DFT-LDA predicts that L12 TiCo3 (Pm-3m, No. 221) has a density of states within about 0.4 eV of the Fermi level of 1.399 states/eV per atom, a spin polarisation near the Fermi level of -5.45 % and a largest spin moment on one atom of 0.110 μB.
DFT (PBEsol) gives the wurtzite AlN (11-20) surface (11.0 Å film) (remark: doubtful: it includes the strain energy of another functional's geometry) a surface energy of 2.38 J/m².
DFT-LDA gives the ordered Na0.5Li0.5S (010) surface (C2/m, No. 12) (4.6 Å film) an ionization potential of 5.23 eV.
PBE+D3(BJ) predicts that F substituting for O in alpha-cristobalite SiO2 (P41212) (12.5% F) has a computed gap between filled and empty levels of 0.000 eV.
DFT (PBEsol) gives neutral S_Se (site 2 of 4) in Pt3TeSSe4 (Cm, No. 8) (27-atom cell) a mean outward shift of the defect site's first shell of neighbours of -0.030 Å and a largest shift of a host atom of 0.042 Å.
PET-MAD-S 1.6 (machine-learned potential) gives Ga_Sn in ordered Sn0.5Si1.5GeC (P3m1, No. 156) (1 in 4) a substitution energy of -0.73 eV.
r2SCAN meta-GGA predicts that Ga substituting for Si (8-fold site) in Pt3PdGe2Si2 (Pm) (1 in 8) has a substitution energy of -0.37 eV.
DFT (PBE) gives In_Ga in ordered Ga0.4Al0.6 (C2/m, No. 12) (1 in 12) (remark: doubtful) a density of states within about 0.4 eV of the Fermi level of 0.364 states/eV per atom.